First-principles data

formula & space group & system & method & remark & result \\
\hline
CoPtNi & - & (001)-oriented slab, film thickness ca. 13 Å, {0001} surface in the underlying hexagonal setting & GGA-PBE & - & total magnetic moment per atom 0.98 Bohr magnetons per atom \\
Pt2S2SeTe & P3m1 & sheet, 3 layers & LDA & - & electronic DOS in a window of about ±0.2 eV centered on the Fermi energy 0.208 states/eV per atom \\
ZrTiSi$_2$ & Pmn2$_1$ & (100) facet, film thickness 3.7 Å & GGA-PBE & - & workfunction 3.78 eV \\
NbMo & Cmmm & (010) facet, film thickness 11.5 Å & GGA-PBE & doubtful & electronic DOS in a window of about ±0.2 eV centered on the Fermi energy 0.860 states/eV per atom \\
In$_3$Al$_2$P$_4$As & Cm & neutral $\mathrm{P_{i}}$ center, 30-atom cell, chemical potentials of the pure elements & r²SCAN & - & energy of formation 3.67 eV \\
ZrTiO$_4$ & Pmma & (100) facet, film thickness 3.9 Å & GGA-PBE & - & valence band maximum below the vacuum level 7.05 eV \\
In$_3$GaO$_6$ & R3 & neutral $\mathrm{V_{In}}$ center (site 3 of 3), cell size N$_{atoms}$ = 40 & LDA & - & net magnetic moment of the simulation cell (spin only) 3 Bohr magnetons; largest on-site spin moment 0.501 Bohr magnetons \\
Co$_2$GeSi & P2$_1$ & (100) facet, film thickness 8.9 Å & MACE-MPA-0 (machine-learned potential) & - & γ$_{surf}$ 1.43 J m-2 \\
Si$_3$GeSn$_2$ & Cm & (010) facet, 6.2 Å thick hydrogen-passivated film & GGA-PBE & - & calculated E$_{gap}$ 1.22 eV \\
cuprite Cu$_2$O & - & (111) facet, film thickness 5.0 Å & GGA-PBE & - & avg. NN distance r$_{NN}$ 1.859 Å; slab thickness d between the centres of the outermost atoms 4.042 Å; smallest interatomic separation 1.836 Å \\
Sr$_2$WCrO$_6$ & P4/mmm & - & SCAN & - & cell volume per atom 12.1 Å³/atom \\
Al5P2As3 & R3m & (11-20) surface, 8.0 Å film & PBE+D3(BJ) & doubtful: it includes the strain energy of another functional's geometry & γ$_{surf}$ 0.99 J m-2 \\
BiSb$_3$S$_3$Te$_3$ & Cm & - & r²SCAN+D3(BJ) & - & calculated minimum direct band gap 0.256 eV \\
GeBiInSe$_4$ & - & ultrathin sheet & HSE06 & - & conduction band minimum below the vacuum level 4.85 eV \\
SrCaOsH$_6$ & F$\bar{4}$3m & - & HSE06@PBE & - & calculated largest spacing between adjacent energy levels near the Fermi level 3.814 eV; calculated HOMO-LUMO gap 3.814 eV \\
FeB-type TiSi & Pnma & (001) facet, film thickness 5.0 Å & GGA-PBE & - & workfunction 4.24 eV \\
Ag2O & - & (111) film, about 8 Å thick & HSE06@PBE & - & valence band maximum below the vacuum level 5.97 eV \\
InAl$_2$PAs$_2$ & Cm & (010) facet, film thickness 8.1 Å & HSE06@PBE & - & valence band maximum below the vacuum level 5.74 eV \\
Zr$_4$N$_4$Cl$_3$Br & - & neutral $\mathrm{Br_{Cl}}$ center (site 2 of 2) in a sheet, 36-atom cell, chemical potentials of the pure elements & GGA-PBE & doubtful: it includes the strain energy of another functional's geometry & energy of formation 0.41 eV \\
Cs$_2$LiInCl$_4$ & P4mm & $\mathrm{Se_{Cl}}$ center (next to 1 Li), 1 out of 16 & r²SCAN0 & doubtful & calculated largest spacing between adjacent energy levels near the Fermi level 2.640 eV \\
TaNb$_2$Co$_3$Ge$_2$Si & Amm2 & - & SevenNet-l3i5 (machine-learned potential) & - & G$_H$ 68.78 GPa; VRH-averaged elastic modulus E 185.6 GPa; largest normal-mode wavenumber at the simulation cell's Brillouin-zone center 419.7 cm⁻¹; mixing enthalpy with respect to P$\bar{6}$2m Nb$_3$Co$_3$Ge$_2$Si and P$\bar{6}$2m Ta$_3$Co$_3$Ge$_2$Si -1.251 meV per atom \\
WC-type NbN & P-6m2 & (11-20) surface, 5.9 Å film & GGA-PBEsol & - & γ$_{surf}$ 3.17 J m-2 \\
HfVSi & P4/nmm & $\mathrm{Ge_{Si}}$ center, 1 out of 8 & LDA & doubtful: it includes the strain energy of another functional's geometry & substitution energy 0.27 eV \\
TiTaSi$_4$ & Amm2 & (010) facet, film thickness 7.1 Å & r²SCAN+SOC & - & electronic DOS in a window of about ±0.2 eV centered on the Fermi energy 0.406 states/eV per atom \\